AgNiW$_{2}$ [Pmm2, orthorhombic], under 4 GPa by rev-vdW-DF2 -> calculated electronic band gap 0.00 eV
B$_{4}$VW [Pmma, orthorhombic] by rVV10+SOC -> near-Fermi-level density of states (DOS, window half-width ≈ 0.4 eV) 0.462 states/eV per atom